Simulation summary

formula	symmetry	theory	G [GPa]	Young's modulus (Y) [GPa]	Poisson's ratio ν	density [g/cm3]	inverse volume compressibility [GPa]	Ranganathan–Ostoja-Starzewski anisotropy index
Au₄NbZn₃	P4/mmm	DFT (r2SCAN)	35.9	99.6	0.39	13.9	148	1.9
AuIn₃Ir₂Y₃	P-62m	DFT (r2SCAN)	32.1	87.6	0.37	10.1	109	1.3
LaScPd5Si2	P4/mmm	DFT (r2SCAN)	42.2	114	0.36	8.25	131	0.14
Ge₂Pd₃Sc₃Si	P-62m	DFT (r2SCAN)	66.6	172	0.29	6.90	135	0.21
Ir5Ga6	Immm	DFT (r2SCAN)	78.1	208	0.33	14.3	206	0.14
CuF₇FeNa₂	Cc	r²SCAN+U	26.9	70.0	0.30	3.60	55.7	0.33
HoMgIn	P-62m	DFT (r2SCAN)	45.4	109	0.20	6.75	59.7	0.24
La2CoC4	Ibam	DFT (r2SCAN)	44.5	118	0.33	6.04	114	0.83